Compound, Symmetry, Case, Theory, Remark, Result
complex of hydrogen with silicon-site boron close to where SiO2 meets (001)-oriented Si, -, distance from interface 1 into the Si: 7.8 Å, HISS, one site in one model; one charge is only metastable; the same calculation in HSE06 missed its lab check, 0/-1 CTL with respect to the VBM of Si 1.65 eV
α-alumina, -, "substitutional C impurity at the Al site next to a substitutional C impurity at the Al site (C_Al–C_Al), charge +3, spin 1/2, about C1 symmetry, nucleus: C with 3 O at 1.26 to 1.31 Å, part of the defect, 2.83 Å from the atom with the most spin", HSE06 hybrid DFT, -, "A_iso(¹³C) -0.20 MHz; dipolar part of the ¹³C hyperfine interaction, (A∥ − A_iso)/2 0.80 MHz; Voronoi spin population of the atom 0.000 electrons"
AlN(0001) slab with three F adatoms per four first-layer Al atoms, -, "Si atom (bonded to 3 C and N) of intact adsorbed SiMe3(NMe2), adsorbed at an areal density of 1.00/nm²", PBEsol ΔSCF on r²SCAN+rVV10 geometries, not checked against measurements; the slab has an unscreened polarization field; a bond of the surface opens, Si 2p3/2 core-electron binding energy shift (ΔCEBE) from Si attached to N and 3 C in an isolated Me3SiNMe2 molecule 0.98 eV
gaseous Nb(O)Et3⁺, -, "doublet, rearranged, cation of: triethyloxoniobium", ωB97X-D3(BJ), -, zero-point vibrational energy 5.310 eV
dinickel silicide, "Pnma, no. 62", substitutional Ge impurity at the Si site (Ge_Si), RPBE on r²SCAN geometries, not checked against measurements, solution energy of Ge relative to bulk Ge and bulk Si 0.78 eV
β-Ga2O3, C2/m, "K on Ga's site, charge -1, spin 1/2, on the Ga site with 6 O at a mean 2.00 Å, about C1 symmetry, nucleus: Ga with 6 O at 1.94 to 2.08 Å, 4.13 Å from the atom with the most spin", PBEsol on HSE06 geometries, this charge is never the stable one, C_Q(⁶⁹Ga) 10.6 MHz; Voronoi spin population of the atom 0.001 electrons
amorphous oxide with a metal composition of In:Ga:Zn = 2:3:1, -, "O atom (bonded to 3 Ga; 3.03 Å from the defect) at an O vacancy with one H 2.5 Å away (charge -1; as H on metal; the missing O was bonded to 2 Ga and 1 Zn; the metals nearest to the vacant site are Ga at 1.4 Å, Zn at 1.6 Å, Ga at 2.9 Å, Ga at 3.4 Å and Zn at 3.4 Å)", LAK on r²SCAN geometries, "such values missed their lab check; a learned potential made the glass; metals trap two of the electrons, and in HSE06 such forms are almost never as stable as charge +1", ¹⁷O quadrupole coupling constant (C_Q) 3.84 MHz
gas-phase dissociative ionization e⁻ + Ge(OH)(iPr-amd) → Ge(OH) + iPr-amd⁺ (rearranged) + 2 e⁻, -, "iPr-amd: N,N'-diisopropylacetamidinato", ωB97M-V//ωB97X-D3(BJ), not checked against measurements, thermodynamic threshold (T = 0 K) 9.22 eV